Calculated properties

* clean W(110), reaction MoCl5 → MoCl4* + Cl* at a full inhibitor layer of 1-hexyne (bound by BuCCH → C6H9* + ½ H2; 5.4 per nm²), less one molecule per cell,, 1.48 nm² cell, gas at 10 Pa: transition-state theory on rev-vdW-DF2//r2SCAN+rVV10 (remark: not checked against measurements; an unconfirmed saddle; other bonds change too; the inhibitors move aside, over an unknown barrier; the top may be a constrained point on the way into the layer; with estimated vibrations) log10 of the reverse rate constant in s⁻¹ at 400 °C 11.4
* clean Ru(0001), reaction Ru(tmm)(CO)3 → Ru(tmm)(CO)2* + CO* (Ru(tmm)(CO)3 = tricarbonyl(trimethylenemethane)ruthenium) at a full inhibitor layer of N,N-dimethylaniline (bound by PhNMe2 → C8H10N* + ½ H2; 1.9 per nm²), less one molecule per cell,, 1.57 nm² cell, gas at 10 Pa: transition-state theory on rev-vdW-DF2//r2SCAN+rVV10 (remark: not checked against measurements; with estimated vibrations) log10 of the reverse rate constant in s⁻¹ at 250 °C 10.7, log10 of the reaction probability at 250 °C 0.0
* amorphous SiO2 with 4.1 OH per nm², reaction O-H* + Hf(NMe2)4 → O-Hf(NMe2)3* + HNMe2 (Hf(NMe2)4 = tetrakis(dimethylamido)hafnium) at a full inhibitor layer of (3-aminopropyl)triethoxysilane (bound by APTES + H* → SiC7H18NO2* + C2H6O; 1.4 per nm²), less one molecule per cell,, 1.45 nm² cell, gas at 10 Pa: transition-state theory on ωB97M-V//r2SCAN+rVV10 (remark: not checked against measurements; from a constrained structure, not a true saddle; one patch of a glass that a learned potential made; the slab has a lower form; with estimated vibrations) log10 of the reverse rate constant in s⁻¹ at 250 °C 1.6, log10 of the reaction probability at 250 °C 0.0
* clean Mo(110), reaction MoO2Br2 → MoO2Br* + Br* at a full inhibitor layer of bis(dimethylamino)dimethylsilane (bound by SiMe2(NMe2)2 → SiC6H17N2* + ½ H2; 2.0 per nm²), 1.54 nm² cell, gas at 10 Pa: transition-state theory on r2SCAN+rVV10 (remark: not checked against measurements; from a constrained structure, not a true saddle; the inhibitors move aside, over an unknown barrier; the rate leaves out the wait in a deeper state, so may be far too fast; the top may be a constrained point on the way into the layer; with estimated vibrations) log10 of the reverse rate constant in s⁻¹ at 400 °C -12.7, log10 of the reaction probability at 400 °C 0.0
* TiN (100), bare, reaction MoOF4 → MoOF3* + F* at a full inhibitor layer of butanethiol (bound by BuSH → C4H9S* + ½ H2; 5.6 per nm²), less one molecule per cell,, 1.78 nm² cell, gas at 10 Pa: transition-state theory on r2SCAN+rVV10 (remark: not checked against measurements; from a constrained structure, not a true saddle; the inhibitors move aside, over an unknown barrier; the reference layer relaxed to a lower form; the top may be a constrained point on the way into the layer; with estimated vibrations) log10 of the reverse rate constant in s⁻¹ at 400 °C 2.6
* amorphous HfO2 with 6.7 OH per nm², reaction MoF6 → MoF5* + F* (with one of the surface's O pulled off it and onto the Mo in the product's settled form), 1.19 nm² cell, gas at 10 Pa: transition-state theory on rev-vdW-DF2//r2SCAN+rVV10 (remark: this method missed its lab check on sticking probabilities; a higher saddle may lie on the way; one patch of a glass that a learned potential made; other bonds change too) log10 of the reverse rate constant in s⁻¹ at 250 °C 0.7, log10 of the reaction probability at 250 °C 0.0
* amorphous Si3N4 with 4.3 NH2 and 4.3 NH per nm², carrying the product of N-H* + Mo(NMe2)4 → N-Mo(NMe2)3* + HNMe2, reaction Mo(NMe2)3* + H2 → MoH(NMe2)2* + HNMe2, 1.16 nm² cell, gas at 10 Pa: transition-state theory on rev-vdW-DF2//r2SCAN+rVV10 (remark: not checked against measurements; a structure isn't fully relaxed; its edge-sharing tetrahedra may be unusually reactive; one patch of a glass that a learned potential made; the reference surface relaxed to a lower form; the slab has a lower form) log10 of the reverse rate constant in s⁻¹ at 250 °C 10.2
* clean Cu(111), reaction HfCp(NMe2)3 → C11H22HfN3* + H* (by C-H scission; HfCp(NMe2)3 = (cyclopentadienyl)tris(dimethylamido)hafnium) at a full inhibitor layer of pyrrole (bound by pyrrole → C4H4N* + ½ H2; 4.0 per nm²), 1.48 nm² cell, gas at 10 Pa: transition-state theory on r2SCAN+rVV10 (remark: not checked against measurements; a product has no bond to the surface, and might desorb; an unconfirmed saddle; the inhibitors move aside, over an unknown barrier; with estimated vibrations) log10 of the reverse rate constant in s⁻¹ at 250 °C 8.1